wurtzite CdSe (P63mc) was studied in r²SCAN, where its lattice constant a equals 4.340 Å, its lattice constant c equals 7.078 Å, its density equals 5.505 g/cm³, its mean distance to the nearest neighbour equals 2.655 Å and its shortest distance between two atoms equals 2.655 Å. Measurements on CdSe (P63mc) find a = 4.3, c = 7.02 Å (hexagonal, single crystal) and a density of 5.6738 g/cm³ (cadmoselite, X-ray density).
GeSiO$_4$ (P$\bar{4}$2$_1$m) was studied in LDA, where its lattice constant a equals 4.268 Å and its lattice constant c equals 5.555 Å.
Within GGA-PBE, cubic AlLiK$_2$F$_6$ is found to have a lattice constant a of 7.976 Å, a density of 2.960 g/cm³, a mean distance to the nearest neighbour of 2.071 Å and a mean distance from K to its 12 nearest neighbours of 2.824 Å. As measured, AlLiK2F6 (Fm-3m) has a = 7.865 Å (cubic elpasolite, high-pressure form). As measured, AlLiK2F6 (high-temperature form, P3m1) has a density of 2.996 g/cm³ (single crystal, directly measured density).
Within GGA-PBE, hcp Pt (P63/mmc) is found to have a lattice constant a of 2.760 Å, a lattice constant c of 4.768 Å, a density of 20.59 g/cm³, a mean distance to the nearest neighbour of 2.760 Å and a shortest distance between two atoms of 2.760 Å. In the lab, Pt (Fm-3m) shows a density of 21.45 g/cm³ (pure).
AlGaAsSb (R3m) was studied in GGA-PBE, where its lattice constant a equals 4.223 Å, its lattice constant c equals 20.75 Å, its density equals 4.561 g/cm³, its mean distance to the nearest neighbour equals 2.543 Å and its shortest distance between two atoms equals 2.497 Å.
A S dopant on a N site in GaBNP (P$\bar{6}$m2) (1 in 9) was studied in PBE+D3(BJ), where its lattice constant a equals 3.220 Å, its lattice constant c equals 6.531 Å, its mean distance from the doped site to its 3 nearest neighbours equals 2.231 Å and its change in volume per atom equals -1.503 %.
Within LDA, IrMo (P$\bar{6}$m2) is found to have a lattice constant a of 2.744 Å, a lattice constant c of 4.419 Å, a density of 16.61 g/cm³, a mean distance to the nearest neighbour of 2.719 Å and a shortest distance between two atoms of 2.719 Å.
Within GGA-PBEsol, a Sn dopant on a Ga site in luzonite-type Ga$_3$AlAs$_4$ (1 in 12) is found to have a lattice constant a of 5.733 Å, a mean distance from the doped site to its 4 nearest neighbours of 2.642 Å and a change in volume per atom of 2.329 %.
ilmenite-type ZnGeO$_3$ was studied in GGA-PBE, where its lattice constant a equals 5.045 Å and its lattice constant c equals 14.08 Å. When ZnGeO3 (R-3) is measured, a = 4.957, c = 13.86 Å (ilmenite type, high-pressure phase).
Within GGA-PBEsol, In$_4$BAs$_2$Sb$_3$ (Cm) is found to have a lattice constant a of 7.447 Å, a lattice constant b of 4.300 Å and a lattice constant c of 18.03 Å.
Within r²SCAN, wurtzite CdS is found to have a lattice constant a of 4.164 Å and a lattice constant c of 6.766 Å. In the lab, it shows a = 4.14, c = 6.75 Å (wurtzite).
CuAgO (P4$_3$22) was studied in GGA-PBEsol, where its lattice constant a equals 4.398 Å, its lattice constant c equals 9.298 Å, its density equals 6.923 g/cm³, its mean distance to the nearest neighbour equals 1.898 Å and its shortest distance between two atoms equals 1.806 Å.